With r2SCAN+SOC, we obtain for NaAcPb2S4 [I4/mmm] an average electron effective mass of 0.11 mₑ.
Calculations on tetragonal Ti2CaBaO6 [P4mm] with DFT-r2SCAN (remark: doubtful) yield an average electron effective mass of 0.65 mₑ.
With SG4, we obtain for orthorhombic Al2InNP2 [Imm2] an average electron effective mass of 0.15 mₑ.
With r2SCAN+rVV10, we obtain for an atomically thin sheet of monoclinic Hf4S7Se [Cm] (1 layer) (remark: doubtful) an average electron effective mass of 0.45 mₑ.